First-principles data

[r2SCAN] Ti2In (space group I4/mmm), Mn substituting for Ti, 1 in 18: substitution energy E_sub = 0.9 eV
[HSE06] BaAs (space group P-62m, #189): calculated band gap = 1.0 eV